tetragonal PbTiO3, +0.8% [110] uniaxial strain by optB88-vdW (remark: doubtful) → mean electron mass 0.78 m_e
Ba2GaTaO6 (Fm-3m) by GGA-PBEsol (remark: doubtful) → mean electron mass 1.14 m_e